Calculated properties

Compound  Symmetry  System  Method  Remark  Result
Sc8Ni6InSn  P2/m  -  DFT (PBEsol)  -  transverse elastic wave velocity in the polycrystal 2.530 km/s; elastic-constant Debye temperature TD 330.1 K
Pb2CdSnSe4  R3m  -  r2SCAN meta-GGA  doubtful  CBM effective mass 0.16 m0
Bi2FeAlO6  R-3  Co(Fe), 1/4 substitution  PBEsol+DMFT  not the ground state  long-time d-shell moment in the paramagnet (maximum over sites) 4.718 μ_B; maximum equal-time d-shell moment 4.744 μ_B
Cu3PSe4 (copper selenophosphate)  P-43m  neutral Se(P), supercell of 32 atoms  r2SCAN meta-GGA  -  average nearest-neighbor outward relaxation at the defect site 0.269 angstrom; maximum host-atom displacement Δr_max 0.269 angstrom
Pb7SnS4Se4  P2/m  neutral Va(Se), 32-atom supercell, elemental reference states  r2SCAN meta-GGA  doubtful  ΔEf 2.4 eV
BaCaNi4Ge2  P-6m2  (11-20) surface, 6.1 Å film  r2SCAN+rVV10  doubtful  D(E) averaged from about 0.2 eV below to about 0.2 eV above EF 0.639 states/eV per atom
ordered CsCl0.75Br0.25  I4/mmm  -  MACE-MPA-0 (machine-learned potential)  -  lowest zone-centre optic mode frequency (negative when imaginary) 31.02 1/cm
ordered W0.375Mo0.625  Im-3m  -  r2SCAN meta-GGA  -  cell length a 6.315 angstrom